Crystal, Symmetry, Theory, Volume [Å³/atom]
Ir₃CuAl₄, P4/mmm, MACE-MPA-0 (machine-learned potential), 13
HfPdAu2, Pmmn, DFT (PBEsol), 17
Ge₂N₂S, Cmc2₁, DFT-LDA, 15
LiAgScAlSe4, I-4, r²SCANh, 25